Calculated properties

c-BN, nitrogen vacancy next to a beryllium-for-boron substitution, Q = -1, S = 1/2, point group ~Cs by HSE06 -> total spin-up minus spin-down population of the B atoms 0.81 electrons, total spin-up minus spin-down population of the Be atoms 0.04 electrons, total spin-up minus spin-down population of the N atoms 0.15 electrons